{"formula": "substitutional Pt at the Si site 3.0 Å below the Co/Si-terminated CoSi(100) surface", "xc": "rev-vdW-DF2", "height of Pt above the clean surface's top atoms [Å]": -2.93, "displacement of Pt from the lattice site [Å]": 0.06, "distance from Pt to the nearest Co [Å]": 2.49, "distance from Pt to the nearest Si [Å]": 2.59, "Bader charge of Pt [e]": -0.81, "largest displacement of a host atom [Å]": 0.34}
{"formula": "gaseous SnH2(C2H4)⁻", "case": "doublet, in loosely held pieces, anion of: (ethylene)dihydridotin", "xc": "ωB97X-D3(BJ)", "Hirshfeld charge on the Sn atom [e]": -0.53, "Hirshfeld spin population on the Sn atom": 0.94}
{"formula": "Rh_3 cluster on α-cristobalite SiO₂(101) functionalized with F at 4.9 per nm²", "xc": "r²SCAN+rVV10", "remark": "this method missed its lab check; reactions weren't searched for, so a lower one may exist", "energy of a form that breaks surface bonds, relative to the lowest intact form [eV]": -0.60}
{"formula": "a free-standing (011) film of 8 cation layers cut from monoclinic (P21/c) ZrO2", "case": "with 3 HF taken up on each face per 38 Å² cell", "xc": "r²SCAN+rVV10", "remark": "not checked against measurements; sensitive to the arrangement of H", "magnitude of the difference between its faces' vacuum levels [eV]": 0.00, "change in ionisation energy from the bare film (from the bulk band edge, mean of both faces) [eV]": 1.55}